[r2SCAN+rVV10] Y2Ni4ZnGe3 (No. 21), Cu replacing Ni (site 2 of 3), 1 in every 12 substituted (remark: doubtful: it includes the strain energy of another functional's geometry): ΔE_sub = 0.35 eV
[HSE] Cd5Se4Te (I-4), (100) surface, 9.7 Å film: E_vac − E_VBM = 6.01 eV